Calculated properties

The (Ca_Hf–C_O) defect complex in monoclinic hafnium dioxide (charge 0, spin 1, on the O site with 3 Hf at a mean 2.08 Å, about C1 symmetry, nucleus: C with 1 O at 1.33 Å, 3 Hf at 2.34 to 2.75 Å and 1 Ca at 2.42 Å, part of the defect and with the most spin) was studied in r²SCAN on HSE06 geometries (remark: in a test radical the isotropic part was over 25% off the all-electron value), where its carbon-13 contact hyperfine coupling equals 113 MHz and its axial component b of the carbon-13 hyperfine tensor (A∥ = a + 2b) equals -33.1 MHz.

A C atom (in a molecule with no bond to the surface; bonded to 2 O and C) of intact adsorbed CF3COOH on (101) surface of α-cristobalite SiO2 bearing 2.4 trimethylsiloxy and 2.4 OH groups per square nanometer (coverage 0.61 per nm²) was studied in r²SCAN on r²SCAN+rVV10 geometries (remark: one of several forms of this termination; at best metastable, as a reacted form is lower; less sure, as electrons probably drifted into a level that the hole pulls down), where its final-state partial charge on C from Bader analysis, including the charge of the core hole equals 0.56 e and its Bader electrons gained by the adsorbate upon core-hole creation (overestimates the charge transfer) equals 0.26.

Within HSE06, V_C near the SiO2/4H-SiC(1-100) interface (5.6 Å into the 4H-SiC from interface 2, at a site bonded to 4 Si) (remark: one site in one model; this method missed its lab check) is found to have an optical transition level for charge +1 → 0 above E_V of 4H-SiC of 2.35 eV, a lattice relaxation energy following the vertical +1 → 0 transition of 0.67 eV, an optical transition level for charge 0 → +1 above E_V of 4H-SiC of 0.94 eV, a lattice relaxation energy following the vertical 0 → +1 transition of 0.74 eV and a 1D configuration coordinate offset ΔQ, charge states +1/0 of 2.4 amu^½ Å.

the gas-phase reaction HfI4 + Si(OH)(CH3)(OSiH3)2 → Hf(OSi(CH3)(OSiH3)2)I3 + HI (second reactant: a molecular model of a silanol beside a methyl; surface modeled: a low-k organosilicate) was studied in PBE0-D3(BJ)//ωB97X-D3(BJ) (remark: not checked against measurements; another of the model's groups binds in the highest saddle, which may lie too low), where its ΔH‡ (298 K, singlet path, vs. separated reactants) equals -23.7 kJ mol⁻¹.

The band of the bend of OH bonded to two Al (mixed with the rock of CH3 bonded to Al; the 2nd highest in wavenumber of 3 such; 2 modes per cell) at the reacting site after the step O-SiMe3* + Al2Me6 → O-Al2Me5* + SiMe4 (earlier: SiMe3(NMe2) binds at O-H and loses NMe2 as HNMe2) on hydroxylated α-Al2O3(0001), with 15.3 bridging OH per nm² (1.4 nm² cell) was studied in r²SCAN+rVV10 (remark: the product may have lower forms; less sure, as it couples to atoms that were held), where its participation of the named motion in the band equals 76 %.

An O atom (bonded to C, and to Ir of the surface) of intact adsorbed Co(CO)3(NO) on Ir(111) with a quarter monolayer of O adsorbed at fcc hollows in a (2×2) pattern (coverage 0.98 per nm²) was studied in r²SCAN on r²SCAN+rVV10 geometries (remark: partly dissociated, with a bond stretched by over 18%; at best metastable, as a reacted form is lower), where its Bader charge on O in the ground state equals -1.09 e, its final-state partial charge on O from Bader analysis, including the charge of the core hole equals -0.73 e and its Bader electrons gained by the adsorbate upon core-hole creation (overestimates the charge transfer) equals 0.86.

The recoil ejection of F from the surface of HF-treated Si(111) (starting termination of one H per top Si, uptake of 1.7 HF per nm²) (kick along the outward normal to the F atom, which has 1 F-Si bond to the surface and lies 0.10 Å below the highest atom, 1.15 nm² cell at 0 K) was studied in RPBE on r²SCAN geometries (remark: the same calculation in r2SCAN missed its lab check on differences between elements' cohesive energies), where its energy to remove a neutral F atom to infinity without relaxation equals 6.29 eV.

A neutral In atom on Si's site in (001)-oriented silicon strained −1.5% in plane, with its 2×1 surface capped by hydrogen (2.29 nm² cell) was studied in r²SCAN+rVV10, where its change in the cell's outward dipole (with In in the top atomic layer, from the slab with In in the ninth atomic layer) equals -0.15 e Å, its change in the cell's outward dipole (with In in the second atomic layer, from the slab with In in the ninth atomic layer) equals -0.03 e Å, its change in the cell's outward dipole (with In in the third atomic layer (between the dimer rows), from the slab with In in the ninth atomic layer) equals -0.10 e Å, its change in the cell's outward dipole (with In in the third atomic layer (under a dimer row), from the slab with In in the ninth atomic layer) equals -0.18 e Å, its change in the cell's outward dipole (with In in the fourth atomic layer (between the dimer rows), from the slab with In in the ninth atomic layer) equals 0.05 e Å and its change in the cell's outward dipole (with In in the fourth atomic layer (under a dimer row), from the slab with In in the ninth atomic layer) equals -0.05 e Å.

Within r2SCAN, an unsupported 1.12-nm-thick nanosheet with (111) faces, made of OsAl in Pm-3m, no. 221 (13 atomic layers, both faces Al-terminated) (remark: this method missed its lab check on elements' work functions) is found to have a work function Φ of 4.84 eV.

Within rev-vdW-DF2//r²SCAN+rVV10, the reaction HCl(g) → HCl(surface, split or whole) on GaN(10-10), with one NH2 on each top Ga and one H on each top N, after adsorbing 6.1 HCl per nm² (0.99 nm² cell) (remark: not checked against measurements) is found to have an average reaction energy from zero to this coverage of -1.40 eV and an avg. reaction energy, initial coverage 4.1 nm⁻², final coverage as stated of -1.02 eV.

The interstitial-interstitial B–O complex in molybdenum in Im-3m, no. 229 (108-site supercell) was studied in RPBE on rescaled r²SCAN geometries (remark: not checked against measurements; the interaction reaches far, so further shells and periodic images may matter), where its maximum binding energy among the configurations examined (attraction positive) equals 0.477 eV.

Within rev-vdW-DF2, Pt in place of one Ru atom in the top plane of the Ru(10-11) surface (remark: this method missed its lab check on pure metals) is found to have an E_sub (Pt replacing Ru, solid Pt and Ru as references) of -0.83 eV and an impurity segregation energy, E(this site) − E(same site type 4.4 Å deep) of -0.81 eV.